Computed values

Task: estimate the HSE06 result for cubic CaY2O4 (calcium yttrium oxide) in No. 227.
Answer: computed least direct gap 5.92 eV and computed band gap with spin-orbit coupling 5.80 eV

Q: What does r2SCAN give for Mo4CrMnFe2Pt8 in P4/mmm?
A: The volume is 15 Å³ per atom.

Task: estimate the r2SCAN result for Lu2RuO5 in P212121 (remark: the magnetic order is undecided).
Answer: magnetic moment 0.2 μB per atom

Q: What does r2SCAN give for orthorhombic SrNi2Si (strontium nickel silicide) in No. 59?
A: The magnetic moment is 0.0 μB per atom.

Task: estimate the diffusion Monte Carlo on cohesion (with LDA's fixed nodes) result for BaZrN2 in I-42d.
Answer: cohesive energy by diffusion Monte Carlo 5.79 eV per atom

Task: estimate the r2SCAN result for monoclinic Li3NbO3 (lithium niobium oxide) in No. 12.
Answer: density 3.99 g/cm³ and cohesive energy 4.99 eV/atom

Q: What does r2SCAN+rVV10 give for tetragonal AgMg2InTe4 (silver magnesium indium telluride) in No. 82?
A: The density is 4.86 g/cm³, the energy above competing phases is 13 meV/atom and the cohesive energy is 3.10 eV/atom.

Task: estimate the r2SCAN result for monoclinic Ba3LaCuAs4 (barium lanthanum copper arsenide) in No. 7.
Answer: formation energy -1.2 eV per atom

Task: estimate the r2SCAN result for trigonal intermetallic RuIr11 in No. 164.
Answer: magnetic moment 0.0 μB per atom

Task: estimate the r2SCAN+rVV10 result for orthorhombic Cr2Se2S in No. 60.
Answer: volume 18 Å³ per atom

Task: estimate the r2SCAN result for monoclinic KBaNiIrO6 in No. 12.
Answer: bulk modulus 100 GPa

Q: What does r2SCAN+U give for tetragonal Bi4Fe2O9 (bismuth iron oxide) in No. 114?
A: The density is 8.32 g/cm³ and the energy above competing phases is 124 meV/atom.

Q: What does r2SCAN+rVV10 give for orthorhombic VHBr in No. 59?
A: The bulk modulus is 30 GPa.

Q: What does r2SCAN give for Sr2IrO5 in P21/c?
A: The magnetic moment is 0.0 μB per atom.

Task: estimate the r2SCAN+U result for rhombohedral SrBiCoSbO6 in No. 146.
Answer: computed band gap 3.1 eV

Q: What does r2SCAN give for monoclinic Sr4CoN3 (strontium cobalt nitride) in No. 12?
A: The volume is 22 Å³ per atom.

Q: What does r2SCAN+U give for triclinic Mn2Zr5O12 (manganese zirconium oxide) in No. 2?
A: The magnetic moment is 0.0 μB per atom.

Q: What does HSE06 give for orthorhombic lead aluminate in No. 40?
A: The computed least direct gap is 5.27 eV and the computed band gap with spin-orbit coupling is 5.02 eV.

Q: What does r2SCAN give for orthorhombic Fe11Ni9Si12 (iron nickel silicide) in No. 38?
A: The volume is 11 Å³ per atom.

Task: estimate the r2SCAN result for W3Ge2 in P21/m.
Answer: formation energy 0.1 eV per atom

Q: What does a learned potential, on a structure that the potential relaxed and DFT didn't give for cubic Ca2C (calcium carbide) in No. 225?
A: The volume by a learned potential, on a structure that it relaxed and DFT didn't is 20.61 Å³ per atom, the formation energy by a learned potential, on a structure that it relaxed and DFT didn't is 0.261 eV per atom and the energy above rivals by a learned potential, on a structure that it relaxed and DFT didn't is 393 meV per atom.

Q: What does r2SCAN give for skutterudite cobalt triarsenide?
A: The formation energy is -0.3 eV per atom.

Q: What does r2SCAN+rVV10 give for ZnGa3ON3 in P1?
A: The density is 6.04 g/cm³, the energy above competing phases is 32 meV/atom and the cohesive energy is 4.43 eV/atom.

Task: estimate the r2SCAN+rVV10 result for Pt2InSb in P-6m2.
Answer: magnetic moment 0.0 μB per atom

Experimentally, SnS (Pnma) has a cohesive energy of 682 kJ/mol (heats of formation).
Q: What does the RPA on formation and cohesion (on r2SCAN's orbitals) give for β-stannous sulfide in No. 63?
A: The cohesive energy by the RPA is 3.53 eV per atom.

Q: What does r2SCAN give for orthorhombic CoNi5Si3 (cobalt nickel silicide) in No. 38?
A: The shear modulus is 85 GPa and the Young's modulus is 226 GPa.

Q: What does r2SCAN+U+rVV10 give for VAsO4F in P2/c?
A: The formation energy is -1.9 eV per atom.

Q: What does r2SCAN give for orthorhombic Rh4SnV3O16 (rhodium tin vanadium oxide) in No. 25?
A: The volume is 10 Å³ per atom.

Task: estimate the r2SCAN+rVV10 result for SnSb2O7 in C2221.
Answer: density 6.80 g/cm³, energy above competing phases 9 meV/atom and cohesive energy 4.52 eV/atom

Task: estimate the HSE06, with r2SCAN's spin-orbit correction result for tetragonal LiZn2InTe4 (lithium zinc indium telluride) in No. 82 (light: lamp, lifetime: 1, gap: HSE06, bands: semilocal).
Answer: computed band gap in the cell 1.58 eV

Task: estimate the r2SCAN+U result for Cr2SiO4 in Fddd.
Answer: magnetisation 0.00 T

Q: What does HSE06 give for triclinic Li4NbO5 (lithium niobium oxide) in No. 2?
A: The computed least direct gap is 2.30 eV.